Simulation summary

1. an extra Fe atom in hydrogenated amorphous silicon carbonitride (SiCN:H) with 39% H, charge +1, mean over cells' lowest sites: r2SCAN meta-GGA (remark: this method missed its lab check; the glass is a bond-switching model) distance from Fe to its nearest atom 1.86 Å